DFT results

magnesium beryllium selenide MgBeSe$_{2}$ (Cm) / r²SCAN (remark: signs depend on the cell's orientation) / ions' part of the Pockels coefficient (r42) -0.98 pm/V / ions' part of the Pockels coefficient (r23) -0.84 pm/V / ions' part of the Pockels coefficient (r11) 0.86 pm/V / ions' part of the Pockels coefficient (r62) -0.47 pm/V / ions' part of the Pockels coefficient (r33) 0.11 pm/V / ions' part of the Pockels coefficient (r13) 0.23 pm/V
Au3VSe4 (P-43m) / r2SCAN+rVV10 and r2SCAN (remark: signs depend on the cell's orientation) / piezoelectric strain coefficient (d14) -17.6 pC/N